Calculated properties

| Crystal | Symmetry | Case | Theory | Remark | Result |
|---|---|---|---|---|---|
| InBe3PS3 | R3m, No. 160 | - | r2SCAN+rVV10 | - | magnetization M 0.0 Bohr magnetons per atom |
| InTe3 | Im-3m, No. 229 | - | r2SCAN+rVV10 | - | majority-minus-minority spin polarisation of the current 0.00 %; RMS Fermi velocity v_F,rms 12.46 10⁵ m/s; smallest principal value of the plasma frequency tensor 7.36 eV; resistivity–MFP product 12.1 10⁻¹⁶ Ω m²; (ρλ)_min (best transport axis) 12.1 10⁻¹⁶ Ω m²; ρ_0λ along the worst transport axis 12.1 10⁻¹⁶ Ω m² |
| Sc2Si4O11 | C2/c, No. 15 | - | r2SCAN meta-GGA | without LO-TO splitting | highest phonon wavenumber at q = 0 (without LO–TO splitting) 1211 cm^-1 |
| InSiAs | Imm2, No. 44 | - | HSE06 hybrid DFT | - | calculated smallest direct gap 1.24 eV |
| LiCs2PO4 | Cmc21, No. 36 | - | r2SCAN meta-GGA | - | calculated E_g 5.4 eV |
| CuYTe2 | P3m1, No. 156 | carriers: holes, per-atom: 0.1 | r2SCAN meta-GGA | - | superconducting T_c at 0.1 holes/atom (r2SCAN) 0.0 K; anisotropic T_c at a doping of 0.1 holes per atom (r2SCAN) 0.0 K; r2SCAN electron-phonon coupling constant λ at a doping of 0.1 holes per atom 0.17; logarithmic average frequency of the Eliashberg function α²F(ω) from r2SCAN with 0.1 doped holes per atom 9.8 meV |
| Au4W2Ta3Mg3 | P4/mmm, No. 123 | - | r2SCAN meta-GGA | - | crystal density 14.11 g/cm^3; energy relative to competing phases 48 meV atom⁻¹; crystal binding energy relative to isolated atoms 5.21 eV/atom; density of states at the Fermi level 0.53 per eV per atom |
| Sn2CuCoHf2 | Pmn21, No. 31 | - | HSE06 hybrid DFT | - | calculated E_g 0.0 eV |
| MgBeSiO4 | Cmcm | - | r2SCAN, of the electrons alone, at long wavelengths | - | birefringence 0.029; optical index n 1.690 |
| VHg3O4 | P-3, No. 147 | - | r2SCAN+U | - | atomic volume 36 Å^3/atom |
| Pt3La8Te5 | R-3m, No. 166 | (01-12) facet | r2SCAN meta-GGA | - | surface energy σ 0.5 J/m² |
| WB6O12 | R-3, No. 148 | temperature: 300 | HSE06 hybrid DFT | - | BTE-predicted c-direction phonon thermal conductivity κ_ph at 300 K in HSE06 2.06 W/(m·K) |
| Ag2Mg5Cd3I18 | P1 | - | HSE06 hybrid DFT | - | calculated E_g 3.2 eV |
| InAgK2Sb2 | Ibam, No. 72 | - | r2SCAN+rVV10 | - | magnetization M 0.0 Bohr magnetons per atom |
| SnCu2CaGeTe4 | P1, No. 1 | - | r2SCAN+rVV10 | - | calculated E_g 0.3 eV |
| Hf3SnO8 | P2 | (010) surface | r2SCAN meta-GGA | - | surface energy σ 1.5 J/m² |
| Ir2RhNi2 | Cm, No. 8 | - | r2SCAN+rVV10 | - | shear modulus of elasticity 153 GPa; Young's modulus E 394 GPa |
| Li2PdAs | F-43m | - | r2SCAN meta-GGA | - | magnetization M 0.0 Bohr magnetons per atom |
| SnCo3Ge2 | P6/mmm, No. 191 | - | r2SCAN meta-GGA | - | crystal density 8.53 g/cm^3; energy relative to competing phases 7 meV atom⁻¹; crystal binding energy relative to isolated atoms 4.26 eV/atom; density of states at the Fermi level 0.32 per eV per atom |
| Mo3C2 | Fddd, No. 70 | (100) facet | r2SCAN meta-GGA | - | E_vac − E_F 4.3 eV |
| Ti2SiO5 | I41/amd, No. 141 | - | r2SCAN meta-GGA | the crystal is unstable | exothermicity of the reaction with ice 1.51 eV per molecule |
| MoTiIn2O8 | P2, No. 3 | - | r2SCANh | - | magnetization M 0.0 Bohr magnetons per atom |
| V2MgO5 | Cmcm, No. 63 | - | r2SCAN+U | - | maximum local magnetic moment 0.70 Bohr magnetons; magnetic polarization J 0.00 T; E(lowest non-FM order) − E(FM) -3 meV per magnetic atom |
| BiZnCu2PdNa | Cm, No. 8 | - | r2SCAN meta-GGA | - | formation enthalpy -0.2 eV/atom |
| Ag2CdSnO4 | C2/m | - | r2SCAN meta-GGA | - | shear modulus of elasticity 27 GPa; Young's modulus E 75 GPa |
| AlNaSbAs3 | Pnma, No. 62 | - | r2SCAN+rVV10 | - | atomic volume 25 Å^3/atom |
| In4Se5 | P-3m1, No. 164 | - | r2SCAN meta-GGA | - | shear modulus of elasticity 13 GPa; Young's modulus E 34 GPa |
| Mo4Sc3LuC8 | P-3m1, No. 164 | - | r2SCAN with the coupling to phonons | - | r2SCAN Sommerfeld coefficient 69.06 mJ/(mol K²) |
| GaCsP2 | P212121, No. 19 | - | r2SCAN meta-GGA | - | lattice thermal conductivity along the most conductive direction at 300 K (BTE, r2SCAN) 1.88 W/(m·K) |
| ZnCu6Ge2 | P-62m, No. 189 | - | r2SCAN meta-GGA | - | median-to-maximum ratio of the plasma frequencies along the three principal axes 1; α_sol (flat surface) 27 %; visible light transmittance of a film 10 nm thick 22 %; negative of the ratio of the real to the imaginary part of the permittivity at 633 nm 0.58; optical reflectance for 633 nm light 65 %; reflectance contrast between polarisations at 633 nm 24 points |
| Au2Sn | P-3m1 | - | r2SCAN+rVV10 | - | formation enthalpy 0.0 eV/atom |
| ZrLa2S5 | Pnma, No. 62 | - | r2SCAN+rVV10 | - | magnetization M 0.0 Bohr magnetons per atom |